Calculations on a surface Zn atom (bonded to 4 O; 2.5 Å below the adsorbate-free surface's top heavy atom) beside intact adsorbed SiMe2(NMe2)2 on amorphous InGaZnO$_{4}$ surface at a coverage of 6.9 OH per nm² (coverage 0.86 per nm²) with HSE06 ΔSCF on r2SCAN+rVV10 geometries (remark: its lab check passed, but had no case like this; one small patch, and a learned potential made the glass; the surface is metastable, as it has a lower form; a bond of the surface opens) yield a binding energy offset of the zinc 2p3/2 photoemission peak from the substrate's own peak of -0.04 eV.
Calculations on substitutional phosphorus on the nitrogen site (P$_{N}$) in GaN (neutral) with r2SCAN + T-matrix (remark: not checked against measurements) yield a phonon-scattering resonance frequency f$_{res}$ of 4.0 THz.
Calculations on Mg on Ni's site at the antiphase boundary on (110) in NiAl (Pm$\bar{3}$m, No. 221) (with a shift of 1/2[1-11], after sliding sideways from the ideal structure) with r2SCAN meta-GGA yield a d$_{min}$(Mg–X) at the site nearest the fault plane, X = any neighboring atom of 2.551 angstrom, a net atomic charge of Mg from Bader analysis, far from the fault of 1.56 e, a shortest bond length of Mg in the bulk-like region away from the fault of 2.605 angstrom and a relaxation volume far from the fault of 9.2 Å³.
Calculations on a hydrogen interstitial defect (H$_{i}$) in ordered Hf$_{0.5}$Zr$_{0.5}$O$_{2}$ (Pc, No. 7) (polar orthorhombic phase, Hf and Zr in alternate (001) planes, charge 0, spin 1/2, about C1 symmetry, nucleus: O with 2 Zr at 2.12 to 2.29 Å and 2 Hf at 2.13 to 2.20 Å, 2.29 Å from the atom with the most spin) with r2SCAN on HSE06 geometries (remark: this charge is never the stable one) yield a nuclear quadrupole coupling constant of ¹⁷O of -1.25 MHz and an atomic spin population (Voronoi partitioning) of 0.029 electrons.
Calculations on Lu+Ta co-substituted ZrO$_{2}$ with the tetragonal P42/nmc structure (cation-site fractions: 12.5% Lu, 12.5% Ta) (stress-free, one quasi-random Zr24Lu4Ta4O64 cell) with r2SCAN+rVV10 yield a volumetric mass density of 7.135 g/cm³ and an effective frequency of the polar lattice vibrations of 240 1/cm.
With r2SCAN meta-GGA, we obtain for interstitial Cl in Al2Ca (Fd-3m) (remark: not checked against measurements) a formation energy above that of the most favorable Cl site, at the Al-rich extreme where the formation energy of a native defect falls to zero of 1.34 eV, a formation energy above that of the most favorable Cl site, at the Ca-rich extreme where the formation energy of a native defect falls to zero of 1.75 eV and a relative formation energy of Cl (most stable site = 0) at chemical potentials midway between the two limits of 1.18 eV.
Calculations on a single Pt-for-Ta substitution 4.2 Å under the terminating Si plane of TaSi$_{2}$(10$\bar{1}$2) with rev-vdW-DF2 yield a height of Pt relative to the top atomic plane of the clean surface of -4.21 angstrom, a shift of Pt from its lattice site of 0.11 angstrom, a shortest Pt–Si distance of 2.60 angstrom, an AIM atomic charge q_Pt of -1.02 e and a maximum relaxation distance of any host atom of 0.23 angstrom.
Calculations on a surface Al atom (bonded to 3 O, and to Cl of the adsorbate; 0.3 Å above the adsorbate-free surface's top heavy atom; one of 3 alike) beside reacted SnCl4 (split into Cl3Sn (on Al and O) and Cl (on Al)) on bare (0001) surface of α-Al$_{2}$O$_{3}$ (coverage 0.73 per nm²) with HSE06 ΔSCF on r2SCAN+rVV10 geometries (remark: its lab check passed, but had no case like this; its calibration, in a metal, may not carry over; other products may be lower) yield an E$_{B}$(Al 2p3/2) (adsorbate-free surface E$_{vac}$ = 0, calibrated to one experimental line) of 79.44 eV.
Calculations on CH$_{3}$CH(CH$_{2}$)NCHCNC(CH$_{2}$)CH$_{2}$* → CH$_{3}$CH(CH$_{2}$)NCHCNCCH$_{2}$* + CH$_{2}$* over Ni-terminated δ-Ni$_{2}$Si (100) (b < a < c) with harmonic transition-state theory on r2SCAN+rVV10//rev-vdW-DF2 (remark: the same calculation in rev-vdW-DF2 missed its lab check on barriers) yield a decadic logarithm of the forward rate coefficient in s⁻¹ at 200 °C of 0.0, a decadic logarithm of the forward rate coefficient in s⁻¹ at 300 °C of 2.2, a decadic logarithm of the forward rate coefficient in s⁻¹ at 400 °C of 3.7 and a log10 of the site-normalized backward rate constant in s⁻¹ at unit coverages, 300 °C of 9.5.
Calculations on the reaction O-H* + Hf(NEtMe)4 → O-Hf(NEtMe)3* + HNEtMe (Hf(NEtMe)4 = tetrakis(ethylmethylamido)hafnium) at a full inhibitor layer of acetic acid (bound by AcOH + OH* → C2H3O2* + H2O; 3.4 per nm²), less one molecule per cell, on a-SiO$_{2}$ with a surface OH coverage of 4.1 per nm² (1.45 nm² cell) with ωB97M-V//r2SCAN+rVV10 (remark: not checked against measurements; one patch of a glass that a learned potential made; the separated products may be too high; the slab has a lower form) yield a ΔE$_{rxn}$ (separated reactants → separated products) of -1.58 eV.
With RPBE//rev-vdW-DF2, we obtain for the reaction W(CO)6(g) + 2 SiH4(g) → WSi2(s) + 6 CO(g) + 4 H2(g) (remark: this method missed its lab check, putting depositions too far uphill) an electronic reaction energy ΔE$_{r}$ of 3.49 eV, a Δ$_{r}$G at 200 °C, p$_{i}$ = 1 bar for every gas of -1.28 eV, a Δ$_{r}$G at 300 °C, p$_{i}$ = 1 bar for every gas of -2.17 eV and a Δ$_{r}$G at 400 °C, p$_{i}$ = 1 bar for every gas of -3.07 eV.
Calculations on interstitial F next to interstitial H in monoclinic ZrO2 (P21/c) (charge -1, spin 1/2, about C1 symmetry, nucleus: Zr with 7 O at 2.05 to 2.28 Å, 5.74 Å from the atom with the most spin) with r2SCAN on HSE06 geometries (remark: this charge is never the stable one) yield an atomic spin population (Voronoi partitioning) of 0.007 electrons.
With detailed balance with unit sticking on rev-vdW-DF2, we obtain for the N$_{2}$/HfSi(210) adsorption system (Si-terminated surface, crystal axes chosen so that b < c < a) (remark: this method missed its lab check on binding energies) a log10(k$_{des}$/s⁻¹) at 200 °C of 7.8, a log10(k$_{des}$/s⁻¹) at 300 °C of 8.9 and a log10(k$_{des}$/s⁻¹) at 400 °C of 9.8.
Calculations on a V_O–H complex near the Si(001)/Al$_{2}$O$_{3}$ interface (0.2 Å into the amorphous Al2O3 from interface 1, the upper (001) face of Si against Al2O3) with HSE06 hybrid DFT (remark: one site in one model; its depth differs with its charge; not checked against measurements) yield a binding energy (positive if bound) relative to interstitial H 6.4 Å into the amorphous Al2O3 (Fermi level at the CBM of Si) of -0.06 eV.
Calculations on the gas-phase dissociation GeH(OMe)⁺ → Ge(OMe)⁺ + H with ωB97M-V//ωB97X-D3(BJ) (remark: not checked against measurements) yield an energy of dissociation at 0 K of 0.54 eV.
Calculations on AlCpCl2 adsorbed on Al/Rh-terminated RhAl(110) with rev-vdW-DF2 (remark: this method missed its lab check) yield an adsorption energy (negative values indicate binding) of -2.69 eV and an E$_{form}$ using solid Al and CH$_{4}$, HCl and H$_{2}$ gases as references of 0.96 eV.